When a single yttrium atom on the (100) face of copper is calculated with r²SCAN+rVV10 (remark: this method missed its lab check on barriers), the hopping barrier along the easiest diffusion direction is 0.273 eV.
When a single palladium atom on the (100) face of tantalum is calculated with r²SCAN+rVV10 (remark: this method missed its lab check on barriers), the hopping barrier along the easiest diffusion direction is 1.211 eV.
We ran PBEsol on one W atom adsorbed on two Ag monolayers grown pseudomorphically on Pt(111) (remark: not checked against measurements; the added element's arrangement is assumed) and found that its hopping barrier along the easiest diffusion direction is 0.026 eV.
We ran RPBE on a single Co adatom on Bi-substituted Mo(110) (Bi in 1/4 of the top layer) (remark: not checked against measurements; the adatom is metastable, as it's lower once it enters or rearranges the surface; functionals disagree on its spin; the added element's arrangement is assumed) and found that its hopping barrier along the easiest diffusion direction is 1.087 eV.
When an adsorbed Al monomer on compressively strained Ir(111) (3%, biaxial) is calculated with RPBE (remark: not checked against measurements), the hopping barrier along the easiest diffusion direction is 0.153 eV.